Relaxed structures from a DFT study of an N vacancy near the interface of Al2O3 on Al0.25Ga0.75N(0001)

They can include metastable forms and reference structures, such as a clean host or a free molecule. Learned potentials proposed many of the starting structures, and made any amorphous part.

A periodic cell (Al71Ga56H4N74O79, charge -2, net moment 1 μB), relaxed in r2SCAN:
284
Lattice="11.4785 0 0 -0.4415 11.47 0 -0.3357 -0.4538 23.5157" pbc="T T T"
N 8.725 2.385 0.14
N 2.544 3.987 0.134
N 10.96 4.782 0.133
N 7.847 5.484 0.053
N 0.793 10.075 0.053
N 0.349 1.674 0.203
N 4.715 6.26 0.219
N 6.922 8.578 0.18
N 6.555 0.133 0.261
N 1.739 7.063 0.287
N 10.04 7.833 0.326
N 3.949 9.307 0.253
N 9.115 10.91 0.329
Al 5.171 1.411 0.674
Ga 2.179 2.165 0.733
Ga 7.342 3.704 0.704
Ga 10.464 2.994 0.78
Ga 4.349 4.42 0.82
Ga 1.235 5.234 0.841
Ga 9.57 5.986 0.828
Ga 6.543 6.748 0.798
Ga 2.562 10.606 0.758
Ga 10.955 11.33 0.821
Al 8.278 0.711 0.883
Al 3.493 7.548 0.867
Ga 0.356 8.337 0.864
Ga 8.665 9.081 0.913
Al 5.666 9.825 0.864
N 5.125 1.258 2.538
N 2.142 2.159 2.693
N 10.499 2.963 2.723
N 7.386 3.719 2.663
N 6.525 6.787 2.738
N 3.402 7.529 2.743
N 5.66 9.863 2.743
N 2.525 10.626 2.703
N 8.226 0.682 2.753
N 4.364 4.427 2.771
N 1.256 5.282 2.781
N 9.617 6.006 2.768
N 0.39 8.288 2.798
N 8.721 9.086 2.823
N 10.938 11.365 2.757
Al 6.475 0.174 3.329
Al 3.427 0.898 3.307
Ga 0.358 1.7 3.37
Ga 8.692 2.489 3.394
Ga 2.593 3.954 3.395
Ga 10.955 4.738 3.4
Ga 7.825 5.48 3.376
Ga 4.764 6.236 3.391
Al 1.688 7.03 3.394
Ga 10.063 7.799 3.399
Ga 6.945 8.564 3.424
Ga 3.865 9.345 3.352
Ga 0.795 10.102 3.409
Ga 9.143 10.899 3.405
Ga 5.65 3.014 3.492
N 6.492 0.193 5.228
N 3.309 0.849 5.21
N 0.286 1.75 5.324
N 8.717 2.541 5.345
N 2.615 3.989 5.335
N 7.869 5.65 5.306
N 4.802 6.339 5.328
N 1.664 7.042 5.289
N 10.044 7.873 5.345
N 3.825 9.389 5.3
N 10.947 4.721 5.358
N 6.982 8.593 5.371
N 0.803 10.125 5.352
N 9.152 10.871 5.354
Ga 5.107 1.643 5.67
Ga 8.236 0.734 5.912
Ga 2.11 2.208 5.929
Ga 7.189 3.88 5.918
Ga 9.63 6.052 5.927
Al 6.533 6.829 5.916
Ga 3.439 7.573 5.918
Ga 0.349 8.334 5.946
Al 8.727 9.112 5.932
Ga 5.614 9.908 5.909
Al 2.535 10.632 5.918
Ga 11.377 -0.06 5.955
Al 10.46 2.984 5.953
Ga 4.57 4.406 5.99
Ga 1.269 5.243 5.956
N 5.166 1.491 7.782
N 6.536 6.835 7.816
N 8.755 9.119 7.835
N 2.565 10.625 7.826
N -0.061 -0.034 7.923
N 8.283 0.728 7.886
N 2.055 2.246 7.928
N 10.5 2.921 7.872
N 7.466 3.733 7.939
N 4.247 4.547 7.95
N 1.245 5.242 7.946
N 9.627 6.04 7.878
N 3.429 7.649 7.882
N 0.352 8.333 7.902
N 5.579 9.896 7.868
Ga 5.634 3.264 8.421
Ga 4.758 6.33 8.431
Ga 6.958 8.645 8.435
Ga 6.479 0.237 8.452
Ga 3.424 0.957 8.46
Al 0.335 1.707 8.531
Al 8.747 2.471 8.461
Al 2.566 3.987 8.491
Ga 10.905 4.736 8.503
Ga 7.846 5.545 8.473
Ga 1.683 7.064 8.509
Ga 10.06 7.816 8.507
Al 3.853 9.401 8.466
Ga 0.811 10.118 8.528
Ga 9.185 10.911 8.489
N 6.458 0.223 10.445
N 8.784 2.471 10.364
N 5.606 3.284 10.391
N 2.642 3.99 10.415
N 7.815 5.562 10.435
N 4.772 6.312 10.362
N 6.941 8.72 10.382
N 3.854 9.433 10.373
N 9.215 10.9 10.448
N 3.375 0.906 10.466
N 0.305 1.694 10.497
N 10.872 4.71 10.49
N 1.693 7.042 10.499
N 10.064 7.778 10.465
N 0.852 10.063 10.506
Ga 7.408 3.728 10.898
Ga 1.23 5.211 10.893
Ga 5.128 1.53 11.008
Ga 2.091 2.235 11.049
Al 10.46 2.94 11.042
Al 4.383 4.579 10.968
Ga 6.508 6.888 10.959
Ga 3.495 7.62 10.978
Ga 8.748 9.127 10.995
Al 5.596 9.932 10.976
Ga 8.27 0.695 11.055
Ga 0.343 8.275 11.14
Al 2.557 10.624 11.099
Ga -0.061 -0.167 11.173
Ga 9.541 6.024 11.171
H 8.28 0.679 12.594
O 1.152 4.989 12.732
O 6.599 7.352 12.736
O 5.343 9.916 12.727
O 7.345 3.386 12.754
O 4.731 4.77 12.752
O 3.866 7.498 12.792
O 9.066 8.976 12.828
O 4.748 2.019 12.857
O 10.416 2.976 12.879
O 2.595 10.804 12.908
O 1.88 2.414 12.993
O 9.006 6.122 13.018
O -0.245 10.737 12.991
O 0.232 7.888 13.058
Al 5.697 3.397 13.613
Al 8.159 7.659 13.553
Al 8.766 2.861 13.741
Al 0.533 3.542 13.657
Al 5.322 8.3 13.691
Al 3.986 6.043 13.797
Al 0.83 6.378 13.782
Al 4.176 10.743 13.823
Al 10.576 9.207 13.937
Al 3.334 2.168 13.982
Al 1.145 11.171 14.179
O 8.689 1.291 14.622
O -0.37 5.387 14.621
O 2.401 6.174 14.655
O 5.547 0.4 14.826
O 4.146 3.539 14.85
Al 9.329 5.713 14.796
O 6.964 8.569 14.762
O 5.099 6.778 14.921
O 4.245 9.315 14.864
O 3.098 0.703 15.008
O 0.438 0.818 15.046
O 9.584 7.613 14.998
O 6.682 2.917 15.089
O 9.028 3.959 15.055
O 0.758 9.67 15.127
O 9.481 10.201 15.12
Al 10.168 0.456 15.247
Al 7.044 1.095 15.437
O 0.855 3.364 15.398
O 7.519 5.851 15.537
Al 8.01 9.546 15.846
Al 6.506 7.238 16.009
Al 7.498 4.137 16.186
Al -0.119 4.745 16.332
Al 4.508 0.758 16.361
Al 2.353 6.348 16.424
O 7.27 11.014 16.41
Al 0.555 1.931 16.548
Al 4.355 3.863 16.59
Al 4.028 9.03 16.552
O 2.512 8.101 16.724
O 10.308 1.281 16.774
O 9.742 5.698 16.828
Al 0.991 9.121 16.772
O 0.745 6.131 16.906
Al 9.642 7.479 16.91
O 6.152 1.341 17.045
O 7.983 8.177 16.989
O 3.818 2.27 17.148
O 5.935 4.415 17.241
O 5.309 7.95 17.22
O 3.274 5.118 17.285
O 10.81 8.777 17.297
O 3.953 10.66 17.296
O -0.208 3.405 17.545
O 8.493 3.698 17.665
Al 7.164 0.288 17.936
O 1.498 1.305 17.973
Al 9.617 2.382 17.951
O 1.572 9.803 18.359
O 8.491 1.106 18.65
Al 9.08 5.246 18.558
Al 3.296 2.243 18.843
O 9.724 7.134 18.87
Al 5.063 7.574 18.941
Al 10.266 9.19 18.981
Al 1.512 -0.088 19.088
Al 5.895 4.543 19.071
O 5.899 10.701 19.088
O 2.105 3.59 19.189
Al 2.927 5.217 19.248
O 3.739 8.722 19.249
O 8.671 10.015 19.19
Al 4.08 10.562 19.217
O -0.641 10.91 19.168
Al 0.279 3.37 19.334
O 4.648 5.912 19.291
O 1.693 6.558 19.366
O 3.396 0.52 19.459
O 10.565 2.057 19.48
O 4.796 3.185 19.534
O 10.651 4.851 19.467
Al 1.946 8.363 19.528
Al 9.846 0.383 19.561
O 7.537 5.121 19.573
Al -0.18 6.569 19.693
Al 7.104 9.592 19.72
O 6.491 8 19.8
O 0.124 8.422 19.948
O 1.57 -0.359 20.996
O 6.727 2 21.186
O 0.552 3.537 21.214
O 3.048 5.026 21.173
O 3.972 10.513 21.175
O 9.291 0.511 21.283
O 2.047 8.582 21.344
O 3.386 2.195 21.397
Al 5.234 2.841 21.445
O 5.795 4.677 21.403
Al 3.162 0.364 21.54
O 8.947 3.761 21.467
Al 7.595 5.038 21.53
O 10.814 6.275 21.455
O 7.232 9.663 21.487
O 8.019 6.837 21.593
O 4.816 7.539 21.591
O 10.01 9.184 21.6
Al 0.468 9.507 21.632
Al 8.336 2.031 21.773
Al 2.241 3.549 21.779
Al 10.599 4.455 21.753
Al 6.621 7.978 21.763
Al 4.466 5.793 21.878
Al 3.667 8.907 21.914
Al 9.625 7.447 22.021
Al 8.741 10.383 22.032
H -0.002 1.199 22.698
H 6.287 -0.366 22.756
H 1.368 6.624 22.783
N 3.132 0.41 23.486
N 5.243 2.7 23.509

A periodic cell (Al71Ga56H4N74O79, charge -2, net moment 1 μB), relaxed in r2SCAN:
284
Lattice="11.4785 0 0 -0.4415 11.47 0 -0.3357 -0.4538 23.5157" pbc="T T T"
N 3.469 0.895 -0.001
N 5.547 3.186 -0.001
N 2.487 4.002 0.089
N 10.925 4.798 0.131
N 7.817 5.482 0.074
N 0.786 10.097 0.064
N 0.33 1.689 0.206
N 8.691 2.409 0.167
N 4.696 6.318 0.164
N 6.907 8.599 0.179
N 3.933 9.343 0.25
N 6.527 0.17 0.299
N 1.714 7.087 0.273
N 10.022 7.841 0.334
N 9.1 10.925 0.333
Al 5.157 1.466 0.733
Ga 2.163 2.188 0.736
Ga 4.285 4.486 0.727
Ga 10.446 3.008 0.781
Ga 7.292 3.715 0.753
Ga 1.202 5.258 0.821
Ga 9.538 5.996 0.841
Ga 6.519 6.764 0.79
Al 3.468 7.584 0.843
Ga 2.554 10.641 0.779
Ga 10.942 11.346 0.825
Al 8.266 0.724 0.897
Ga 0.337 8.358 0.868
Ga 8.649 9.095 0.916
Al 5.652 9.846 0.866
N 5.151 1.366 2.63
N 4.225 4.565 2.619
N 2.139 2.178 2.699
N 10.482 2.971 2.721
N 7.3 3.7 2.749
N 6.508 6.794 2.731
N 3.366 7.589 2.719
N 5.653 9.883 2.74
N 2.536 10.686 2.73
N 8.233 0.68 2.761
N 1.196 5.319 2.76
N 9.567 6.003 2.784
N 0.369 8.315 2.801
N 8.71 9.09 2.824
N 10.936 11.377 2.76
Al 6.488 0.189 3.344
Ga 2.531 3.998 3.349
Ga 4.721 6.299 3.341
Al 3.461 0.957 3.365
Ga 0.356 1.709 3.372
Ga 8.684 2.48 3.401
Ga 10.921 4.746 3.402
Ga 7.778 5.462 3.414
Al 1.665 7.054 3.379
Ga 10.044 7.796 3.401
Ga 6.936 8.568 3.423
Ga 3.858 9.379 3.356
Ga 0.803 10.125 3.413
Ga 9.15 10.894 3.412
Ga 5.452 3.239 3.523
N 6.591 0.08 5.225
N 3.479 0.929 5.274
N 0.348 1.723 5.327
N 8.834 2.447 5.333
N 2.54 4.002 5.295
N 4.784 6.403 5.285
N 1.658 7.046 5.275
N 10.037 7.816 5.348
N 3.842 9.405 5.303
N 10.931 4.703 5.358
N 7.787 5.464 5.354
N 7.013 8.522 5.368
N 0.854 10.133 5.356
N 9.207 10.815 5.36
Ga 4.488 4.456 5.701
Ga 8.308 0.668 5.925
Ga 5.446 1.59 5.858
Ga 2.163 2.205 5.928
Ga 1.237 5.255 5.949
Ga 9.574 5.984 5.927
Al 6.531 6.761 5.91
Ga 3.424 7.599 5.911
Ga 0.35 8.33 5.936
Al 8.744 9.068 5.936
Ga 5.648 9.838 5.914
Al 2.594 10.677 5.926
Ga -0.064 -0.078 5.962
Al 10.523 2.95 5.957
Ga 7.247 3.544 6.028
N 4.298 4.473 7.775
N 6.551 6.795 7.808
N 8.769 9.087 7.838
N 2.585 10.6 7.834
N -0.037 -0.057 7.93
N 8.313 0.693 7.902
N 5.181 1.427 7.883
N 2.082 2.222 7.926
N 10.529 2.893 7.88
N 1.266 5.223 7.936
N 9.64 6.01 7.877
N 3.444 7.618 7.875
N 0.363 8.314 7.894
N 5.602 9.859 7.874
N 7.511 3.699 8.019
Ga 5.658 3.228 8.414
Al 2.611 3.966 8.439
Ga 4.768 6.263 8.373
Ga 6.972 8.601 8.436
Ga 6.519 0.187 8.494
Ga 3.431 0.921 8.49
Al 0.365 1.684 8.535
Al 8.788 2.429 8.499
Ga 10.924 4.711 8.503
Ga 7.865 5.519 8.482
Ga 1.695 7.046 8.499
Ga 10.076 7.785 8.502
Al 3.873 9.371 8.468
Ga 0.832 10.092 8.528
Ga 9.213 10.875 8.497
N 4.78 6.27 10.318
N 8.811 2.432 10.394
N 5.616 3.265 10.387
N 2.672 3.977 10.379
N 7.831 5.54 10.446
N 6.955 8.688 10.382
N 3.87 9.407 10.375
N 6.483 0.192 10.475
N 3.384 0.88 10.489
N 0.329 1.674 10.5
N 10.891 4.687 10.49
N 1.706 7.022 10.488
N 10.082 7.751 10.461
N 0.871 10.039 10.507
N 9.238 10.868 10.451
Ga 7.425 3.701 10.888
Ga 1.254 5.189 10.877
Ga 5.144 1.508 11.008
Ga 2.112 2.225 11.044
Al 4.4 4.556 10.969
Ga 6.513 6.855 10.951
Ga 3.512 7.585 10.957
Ga 8.764 9.096 10.991
Al 5.613 9.899 10.983
Ga 8.299 0.656 11.083
Al 10.485 2.918 11.053
Ga 0.358 8.253 11.136
Al 2.571 10.597 11.11
Ga -0.04 -0.189 11.172
Ga 9.556 6.002 11.175
H 8.32 0.614 12.619
O 7.355 3.364 12.749
O 4.747 4.761 12.744
O 1.173 4.985 12.722
O 6.599 7.327 12.729
O 5.352 9.889 12.731
O 3.877 7.467 12.775
O 9.072 8.958 12.825
O 4.754 2.018 12.857
O 10.433 2.969 12.887
O 2.605 10.786 12.919
O 1.892 2.42 12.986
O 9.016 6.11 13.022
O -0.235 10.725 12.991
O 0.242 7.88 13.056
Al 8.159 7.643 13.548
Al 5.707 3.391 13.606
Al 8.78 2.861 13.74
Al 0.546 3.545 13.659
Al 5.323 8.274 13.687
Al 3.99 6.02 13.797
Al 0.84 6.371 13.775
Al 4.188 10.72 13.822
Al 10.578 9.197 13.936
Al 3.339 2.171 13.98
Al 1.149 11.167 14.183
O 8.685 1.295 14.625
O -0.36 5.374 14.61
O 2.407 6.172 14.655
O 5.541 0.393 14.82
O 4.142 3.554 14.844
Al 9.338 5.711 14.801
O 6.965 8.556 14.754
O 5.1 6.763 14.921
O 4.248 9.296 14.865
O 3.089 0.714 15.012
O 0.434 0.817 15.042
O 9.597 7.611 14.997
O 6.674 2.919 15.091
O 9.028 3.957 15.056
O 0.758 9.669 15.13
O 9.476 10.2 15.111
Al 10.165 0.454 15.244
Al 7.038 1.095 15.431
O 0.867 3.363 15.4
O 7.522 5.852 15.536
Al 8.005 9.545 15.834
Al 6.506 7.235 16.011
Al 7.493 4.14 16.183
Al -0.114 4.746 16.328
Al 4.498 0.762 16.355
Al 2.353 6.355 16.421
O 7.263 11.012 16.402
Al 0.553 1.93 16.544
Al 4.352 3.871 16.587
Al 4.026 9.032 16.555
O 2.509 8.106 16.73
O 10.306 1.28 16.771
O 9.744 5.703 16.822
Al 0.988 9.127 16.777
O 0.744 6.137 16.896
Al 9.643 7.485 16.909
O 6.144 1.34 17.037
O 7.981 8.18 16.982
O 3.814 2.279 17.143
O 5.929 4.427 17.241
O 5.306 7.949 17.221
O 3.269 5.125 17.29
O 10.805 8.789 17.3
O 3.945 10.664 17.291
O -0.216 3.408 17.538
O 8.485 3.703 17.662
Al 7.157 0.288 17.927
Al 9.607 2.384 17.942
O 1.494 1.312 17.972
O 1.561 9.813 18.365
O 8.481 1.109 18.642
Al 9.068 5.253 18.552
Al 3.282 2.25 18.833
O 9.714 7.145 18.864
Al 5.06 7.59 18.948
Al 10.261 9.205 18.982
Al 1.508 -0.076 19.096
Al 5.885 4.554 19.072
O 5.89 10.708 19.084
O 2.089 3.596 19.194
Al 2.912 5.226 19.239
O 3.731 8.738 19.247
O 8.666 10.028 19.196
Al 4.07 10.577 19.215
O -0.647 10.924 19.184
Al 0.258 3.382 19.328
O 4.636 5.928 19.304
O 1.678 6.571 19.361
O 3.386 0.531 19.453
O 10.549 2.067 19.474
O 4.779 3.199 19.53
O 10.636 4.864 19.457
Al 1.935 8.374 19.53
Al 9.833 0.397 19.569
O 7.528 5.131 19.571
Al -0.196 6.581 19.693
Al 7.098 9.605 19.721
O 6.498 8.009 19.794
O 0.111 8.433 19.956
O 1.567 -0.34 21.011
O 6.703 2.005 21.196
O 0.518 3.548 21.2
O 3.028 5.04 21.157
O 3.965 10.54 21.178
O 9.272 0.531 21.293
O 2.04 8.599 21.343
O 3.372 2.208 21.395
Al 5.214 2.854 21.448
O 5.78 4.69 21.395
O 8.922 3.768 21.471
Al 7.575 5.044 21.536
O 10.792 6.282 21.453
O 7.221 9.68 21.488
Al 3.159 0.384 21.56
O 8.001 6.841 21.608
O 4.807 7.58 21.567
O 9.998 9.195 21.613
Al 0.46 9.524 21.639
Al 2.21 3.56 21.743
Al 8.307 2.044 21.794
Al 10.572 4.464 21.753
Al 4.451 5.83 21.829
Al 6.61 7.997 21.764
Al 3.658 8.938 21.913
Al 9.61 7.457 22.029
Al 8.729 10.398 22.038
H -0.014 1.215 22.701
H 6.232 -0.305 22.791
H 1.337 6.651 22.769

A periodic cell (Al71Ga56H4N74O79, charge -1), relaxed in r2SCAN:
284
Lattice="11.4785 0 0 -0.4415 11.47 0 -0.3357 -0.4538 23.5157" pbc="T T T"
N 5.566 3.145 0.016
N 2.534 3.983 0.136
N 10.95 4.777 0.138
N 7.835 5.461 0.085
N 0.784 10.068 0.055
N 0.338 1.672 0.209
N 8.706 2.389 0.166
N 4.708 6.257 0.223
N 6.918 8.566 0.18
N 3.94 9.302 0.249
N 6.547 0.125 0.267
N 1.729 7.056 0.288
N 10.031 7.822 0.332
N 9.107 10.905 0.329
Al 5.161 1.4 0.667
Ga 2.171 2.162 0.728
Ga 7.312 3.69 0.736
Ga 2.553 10.598 0.749
Ga 10.454 2.991 0.783
Ga 4.335 4.42 0.809
Ga 1.225 5.228 0.839
Ga 9.561 5.978 0.832
Ga 6.537 6.74 0.798
Ga 10.948 11.324 0.815
Al 8.273 0.704 0.883
Al 3.482 7.546 0.857
Ga 0.347 8.33 0.86
Ga 8.659 9.076 0.908
Al 5.66 9.811 0.852
N 5.121 1.245 2.544
N 2.136 2.158 2.697
N 10.479 2.961 2.732
N 7.315 3.688 2.745
N 6.523 6.779 2.742
N 3.394 7.527 2.737
N 5.656 9.846 2.732
N 2.519 10.62 2.701
N 8.225 0.676 2.756
N 4.35 4.431 2.77
N 1.249 5.275 2.787
N 9.601 5.991 2.777
N 0.383 8.28 2.798
N 8.72 9.082 2.822
N 10.936 11.363 2.755
Al 6.485 0.142 3.306
Al 3.411 0.886 3.299
Ga 3.86 9.341 3.342
Ga 0.348 1.697 3.365
Ga 8.679 2.479 3.402
Ga 2.584 3.954 3.392
Ga 10.949 4.734 3.403
Ga 7.812 5.472 3.387
Ga 4.758 6.25 3.373
Al 1.682 7.026 3.389
Ga 10.057 7.791 3.395
Ga 6.948 8.559 3.416
Ga 0.787 10.095 3.402
Ga 9.147 10.892 3.399
Ga 5.561 2.983 3.457
N 6.526 0.151 5.206
N 3.341 0.867 5.213
N 0.289 1.759 5.322
N 2.684 3.989 5.342
N 7.866 5.633 5.32
N 4.814 6.395 5.312
N 1.67 7.04 5.286
N 10.047 7.869 5.342
N 3.829 9.401 5.291
N 0.812 10.13 5.347
N 8.676 2.561 5.359
N 10.965 4.718 5.361
N 7.001 8.594 5.364
N 9.165 10.878 5.35
Ga 5.174 1.541 5.627
Ga 8.252 0.727 5.916
Ga 2.115 2.214 5.93
Ga 9.641 6.052 5.931
Al 6.552 6.849 5.919
Ga 3.432 7.598 5.917
Ga 0.354 8.335 5.943
Al 8.74 9.118 5.932
Ga 5.624 9.884 5.905
Al 2.542 10.639 5.915
Ga 11.387 -0.056 5.957
Al 10.454 2.99 5.957
Ga 7.208 3.905 6.003
Ga 4.604 4.533 5.965
Ga 1.293 5.242 5.959
N 5.174 1.522 7.712
N 6.545 6.844 7.814
N 8.762 9.126 7.832
N 2.574 10.633 7.819
N -0.054 -0.028 7.92
N 8.289 0.735 7.881
N 2.062 2.254 7.917
N 10.503 2.926 7.871
N 4.267 4.545 7.904
N 1.258 5.246 7.94
N 9.636 6.045 7.878
N 3.437 7.652 7.877
N 0.36 8.339 7.896
N 5.583 9.905 7.857
N 7.475 3.745 7.964
Ga 6.482 0.249 8.434
Ga 3.431 0.966 8.445
Ga 5.641 3.271 8.432
Ga 4.767 6.338 8.432
Ga 6.967 8.657 8.44
Al 0.341 1.712 8.532
Al 8.758 2.473 8.473
Al 2.579 3.993 8.48
Ga 10.915 4.741 8.506
Ga 7.859 5.567 8.493
Ga 1.688 7.072 8.509
Ga 10.069 7.824 8.511
Al 3.859 9.406 8.464
Ga 0.818 10.124 8.529
Ga 9.194 10.915 8.494
N 6.451 0.233 10.418
N 3.384 0.915 10.444
N 8.788 2.475 10.368
N 5.609 3.288 10.385
N 2.655 3.998 10.401
N 7.821 5.569 10.443
N 4.776 6.311 10.355
N 6.944 8.728 10.38
N 3.858 9.437 10.365
N 9.218 10.907 10.448
N 0.313 1.701 10.492
N 10.88 4.715 10.487
N 1.699 7.048 10.492
N 10.069 7.785 10.463
N 0.857 10.07 10.501
Ga 7.414 3.735 10.907
Ga 1.239 5.216 10.892
Ga 5.13 1.535 11.014
Ga 2.098 2.243 11.046
Al 10.467 2.945 11.047
Al 4.389 4.584 10.978
Ga 6.511 6.895 10.964
Ga 3.499 7.625 10.977
Ga 8.753 9.132 11.001
Al 5.598 9.941 10.972
Ga 8.266 0.697 11.052
Ga 0.349 8.281 11.143
Al 2.562 10.631 11.091
Ga -0.055 -0.161 11.176
Ga 9.55 6.031 11.18
H 8.238 0.662 12.589
O 1.163 4.996 12.727
O 6.605 7.362 12.734
O 5.345 9.929 12.72
O 4.748 2.025 12.85
O 7.346 3.386 12.753
O 4.739 4.775 12.752
O 3.875 7.503 12.785
O 9.073 8.977 12.829
O 10.418 2.981 12.878
O 2.598 10.813 12.895
O 1.884 2.424 12.985
O 9.011 6.123 13.018
O -0.241 10.74 12.988
O 0.238 7.889 13.054
Al 5.699 3.397 13.619
Al 8.165 7.661 13.559
Al 8.768 2.863 13.745
Al 0.532 3.557 13.663
Al 5.328 8.311 13.691
Al 3.993 6.051 13.797
Al 0.837 6.381 13.784
Al 4.174 10.753 13.822
Al 10.582 9.208 13.942
Al 3.332 2.17 13.98
Al 1.148 11.171 14.179
O 8.695 1.288 14.614
O -0.363 5.374 14.611
O 2.409 6.177 14.652
O 5.552 0.407 14.822
O 4.152 3.538 14.845
Al 9.335 5.712 14.798
O 6.969 8.574 14.762
O 5.105 6.787 14.918
O 4.247 9.322 14.859
O 3.104 0.697 14.996
O 9.593 7.61 14.996
O 0.444 0.817 15.05
O 6.691 2.917 15.087
O 9.032 3.959 15.057
O 0.758 9.666 15.123
O 9.486 10.202 15.121
Al 10.173 0.456 15.248
Al 7.051 1.094 15.438
O 0.864 3.363 15.401
O 7.522 5.854 15.536
Al 8.014 9.551 15.848
Al 6.511 7.242 16.01
Al 7.5 4.139 16.186
Al -0.114 4.746 16.334
Al 4.515 0.758 16.358
Al 2.357 6.351 16.422
O 7.275 11.018 16.412
Al 4.031 9.033 16.548
Al 0.557 1.933 16.551
Al 4.352 3.863 16.587
O 2.516 8.104 16.724
O 10.31 1.285 16.774
O 9.746 5.696 16.827
Al 0.991 9.117 16.771
O 0.744 6.142 16.891
Al 9.645 7.476 16.911
O 6.154 1.342 17.044
O 7.987 8.178 16.989
O 3.816 2.269 17.139
O 5.932 4.415 17.235
O 5.31 7.951 17.221
O 3.27 5.116 17.286
O 10.809 8.777 17.299
O 3.952 10.661 17.296
O -0.205 3.408 17.549
O 8.492 3.699 17.666
Al 7.163 0.289 17.938
O 1.506 1.311 17.982
Al 9.614 2.381 17.953
O 1.568 9.801 18.361
Al 9.075 5.244 18.562
O 8.488 1.106 18.655
Al 3.275 2.234 18.825
O 9.719 7.126 18.872
Al 5.061 7.57 18.94
Al 10.264 9.194 18.979
Al 1.509 -0.091 19.092
Al 5.889 4.536 19.061
O 5.897 10.698 19.088
O 2.101 3.588 19.199
Al 2.922 5.215 19.248
O 8.669 10.014 19.206
Al 4.077 10.56 19.215
O -0.645 10.913 19.169
Al 0.275 3.368 19.338
O 4.645 5.907 19.296
O 3.737 8.719 19.257
O 1.684 6.555 19.365
O 3.392 0.518 19.467
O 10.562 2.056 19.483
O 4.788 3.18 19.533
O 10.642 4.845 19.482
Al 1.941 8.36 19.526
Al 9.841 0.386 19.57
O 7.529 5.109 19.58
Al -0.186 6.567 19.698
Al 7.099 9.588 19.721
O 6.49 7.993 19.803
O 0.116 8.422 19.952
O 1.564 -0.364 21.002
O 6.714 1.988 21.206
O 0.545 3.529 21.222
O 3.039 5.026 21.178
O 3.969 10.512 21.18
O 9.284 0.514 21.297
O 2.04 8.575 21.345
O 3.386 2.192 21.413
Al 5.221 2.836 21.434
O 5.786 4.666 21.421
Al 3.159 0.36 21.535
O 8.937 3.752 21.481
Al 7.583 5.021 21.531
O 10.811 6.272 21.463
O 7.224 9.655 21.491
O 8.009 6.816 21.609
O 4.812 7.533 21.596
O 10.002 9.174 21.611
Al 0.461 9.5 21.627
Al 10.591 4.45 21.748
Al 8.322 2.027 21.788
Al 2.235 3.546 21.774
Al 6.616 7.967 21.758
Al 4.459 5.789 21.877
Al 3.662 8.903 21.905
Al 9.616 7.438 22.024
Al 8.734 10.377 22.03
H -0.014 1.202 22.703
H 6.28 -0.371 22.761
H 1.354 6.615 22.783
N 3.122 0.404 23.492
